Calculated properties

Calculations on C3 Sc2 Ta4 Zn3 in C2/c, monoclinic with r²SCAN yield a volume per atom of 14.9 Å3/atom.
With r²SCAN, we obtain for Ag1 Ga1 Ti2 in P4/mmm, tetragonal a volume per atom of 16.3 Å3/atom.
Calculations on KAg5F6 in C2/m with r²SCAN yield a volume per atom of 15.2 Å3/atom.
Calculations on Ba4 K1 O12 Sb3 in Im3̄m, cubic with r²SCAN yield a volume per atom of 15.0 Å3/atom.
Calculations on Al1 Mo1 Ti2 in Fm3̄m, cubic with r²SCAN yield a volume per atom of 15.9 Å3/atom.
With r2SCAN+rVV10, we obtain for C17H13NO4 in P21 a volume per atom of 9.4 Å3/atom.
Calculations on C₈H₆MoO₃ in P2₁/c, monoclinic with r2SCAN+rVV10 yield a volume per atom of 11.4 Å3/atom.
Calculations on As1 Ba2 P1 Pt6 in R3̄m, rhombohedral with r²SCAN yield a volume per atom of 21.0 Å3/atom.